Computed values

1. Cd3Hg3S3Se2Te (space group Cm, no. 8): MS1 (remark: doubtful: it includes the strain energy of another functional's geometry) energy of mixing from Cd3Hg3Se2Te4 and Cd3Hg3Se2S4 in the Cm structure 18.01 meV/atom